Calculated properties

| Compound | Symmetry | System | Method | Remark | Result | measured |
|---|---|---|---|---|---|---|
| triiron aluminide (Fe3Al) | Fm-3m | - | PBEsol+SOC | - | mean density of states in a window of roughly ±0.2 eV centred on EF 0.948 states/eV per atom; maximum local spin moment 2.396 Bohr magnetons; largest absolute orbital contribution to an atom's magnetic moment 0.073 Bohr magnetons | ordered moment = 1.46 μB (D03, for Fe, Fe1 site) |
| TiPt5 | Cmmm | - | r²SCAN+SOC | - | mean density of states in a window of roughly ±0.2 eV centred on EF 0.742 states/eV per atom | - |
| Sn3SiGe4 | Cm | - | HSE | - | mean density of states in a window of roughly ±0.2 eV centred on EF 0.037 states/eV per atom | - |
| Zr2N | Pnnm | - | DFT-LDA | - | mean density of states in a window of roughly ±0.2 eV centred on EF 0.537 states/eV per atom | - |
| TaNb2C2 | R-3m | - | DFT-LDA | - | mean density of states in a window of roughly ±0.2 eV centred on EF 0.383 states/eV per atom | - |
| TaCu2Al | P4mm | - | rMGGAC | - | mean density of states in a window of roughly ±0.2 eV centred on EF 0.372 states/eV per atom; ⟨vF⟩ 6.092 10⁵ m/s | - |
| Al5N2PSbAs | Cm | - | HSE | doubtful: the cells may differ in a second way, such as a distortion that only some of them made, so their differences needn't come from the stated change | mean density of states in a window of roughly ±0.2 eV centred on EF 0.151 states/eV per atom | - |
| YScCd | I4mm | - | LAK | - | mean density of states in a window of roughly ±0.2 eV centred on EF 1.487 states/eV per atom; ⟨vF⟩ 2.118 10⁵ m/s | - |
| TiHg2Cu3 | P-3m1 | - | r²SCAN | - | mean density of states in a window of roughly ±0.2 eV centred on EF 0.578 states/eV per atom | - |
| Sn5GeSi3C | Cm | at 1 GPa | r²SCAN+SOC | - | mean density of states in a window of roughly ±0.2 eV centred on EF 0.046 states/eV per atom | - |
| ZrRu2Sn | Fm-3m | +1% biaxial strain in the (001) plane, other dimensions held | GGA-PBEsol | - | mean density of states in a window of roughly ±0.2 eV centred on EF 0.113 states/eV per atom; strain-induced change in total energy 4.949 meV atom⁻¹; mean biaxial stress (tension positive) 4.733 GPa | - |
| FeMn3B2 | Fmm2 | - | HISS | - | mean density of states in a window of roughly ±0.2 eV centred on EF 0.233 states/eV per atom | - |